According to optB88-vdW//rev-vdW-DF2, the dissociation of adsorbed SiH$_2$I$_2$ into adsorbed SiHI$_2$ and H on the I-covered, Si-terminated TaSi$_2$(10-12) surface (6.5 I nm⁻²) (slab cell with a surface area of 1.53 nm²) (remark: the same calculation in rev-vdW-DF2 missed its lab check on clean surfaces' barriers; the surface itself rearranges; the layer rearranges into a higher form than its reference, and a lower one may exist; the barrier may be far too high, as the path may not begin at the reactant's lowest pose; the search may have missed a lower arrangement of the layer; a lower path, on which other bonds change too, may exist) has a reverse reaction barrier with respect to separately adsorbed products of 1.41 eV.
At the optB88-vdW//rev-vdW-DF2 level, Cl loss from adsorbed NiCl$_2$ to give NiCl* and Cl* on the Ni/Si termination of NiSi(111) after preadsorption of 5.2 CH$_3$/nm² (slab cell with a surface area of 1.16 nm²) (remark: the same calculation in rev-vdW-DF2 missed its lab check on clean surfaces' barriers; the barrier may be too high, as the path starts above the reactants' lowest state; the layer rearranges into a higher form than its reference, and a lower one may exist) shows a reverse reaction barrier with respect to separately adsorbed products of 0.76 eV, an apparent activation barrier, referenced to the gas-phase reactant of -2.57 eV and an E$_{TS}$(covered) − E$_{TS}$(clean), both relative to the gas phase of 1.25 eV.
According to r2SCAN+rVV10//rev-vdW-DF2, AlH(CH$_3$)$_2$* dissociation to AlH(CH$_3$)* + CH$_3$* on Ir-precovered IrAl(110) (Al/Ir termination, 15.6 Ir adatoms nm⁻²) (slab cell with a surface area of 1.02 nm²) (remark: the same calculation in rev-vdW-DF2 missed its lab check on clean surfaces' barriers; a bond is so stretched that an adsorbate may be little more than its pieces; an adsorbed state may be short-lived; further bonds break past the saddle) has a reverse reaction barrier with respect to separately adsorbed products of 1.08 eV.
According to rev-vdW-DF2, the surface reaction CH$_3$CH$_2$OH_ads → CH$_3$CH$_2$O_ads + H_ads on Ir(111) with 2.9 × 10¹⁴ cm⁻² of preadsorbed CH$_2$CHCH$_2$ (slab cell with a surface area of 1.03 nm²) (remark: this method missed its lab check on clean surfaces' barriers; the layer rearranges into a higher form than its reference, and a lower one may exist) has a reverse reaction barrier with respect to separately adsorbed products of 0.68 eV.
According to rev-vdW-DF2, the reaction N2O* → NO* + N* on Mo(110) precovered with 10.7 CO per nm² (1.12 nm² cell) (remark: this method missed its lab check on clean surfaces' barriers; the barrier may be too high, as the path starts above the reactants' lowest state) has a reverse reaction barrier with respect to separately adsorbed products of 2.02 eV.
At the r2SCAN+rVV10//rev-vdW-DF2 level, the reaction Al(CH3)3* → Al(CH3)2* + CH3* on Al/Ni-terminated NiAl(110) precovered with 2.4 dmap per nm² (1.64 nm² cell, dmap: 1-dimethylamino-2-propoxide) (remark: the same calculation in rev-vdW-DF2 missed its lab check on clean surfaces' barriers; the layer rearranges into a higher form than its reference, and a lower one may exist; the layer rearranges into a lower form than its reference; the layer has a lower arrangement that the search missed; the saddle has no imaginary mode on a rigid slab) shows a reverse reaction barrier with respect to separately adsorbed products of 0.77 eV.
At the RPBE//rev-vdW-DF2 level, the reaction SiCl* + H* → HCl* + Si* on Si-terminated tetragonal MoSi2(112) precovered with 14.5 O per nm² (slab cell with a surface area of 1.24 nm²) (remark: the surface itself rearranges; the layer rearranges into a higher form than its reference, and a lower one may exist; the layer has a lower arrangement that the search missed; the barrier may be too high, as the path starts above the reactants' lowest state; may include a further rebuilding of the surface) shows a reverse reaction barrier with respect to separately adsorbed products of 2.18 eV.
According to r2SCAN+rVV10//rev-vdW-DF2, the reaction SiH2Cl2* → SiHCl2* + H* on Ni-terminated δ-Ni2Si(100) (axes b < a < c) precovered with 5.7 CO per nm² (1.05 nm² cell) (remark: the same calculation in rev-vdW-DF2 missed its lab check on clean surfaces' barriers; the layer rearranges into a higher form than its reference, and a lower one may exist) has a reverse reaction barrier with respect to separately adsorbed products of 0.08 eV, an apparent activation barrier, referenced to the gas-phase reactant of -1.55 eV and an E$_{TS}$(covered) − E$_{TS}$(clean), both relative to the gas phase of 0.53 eV.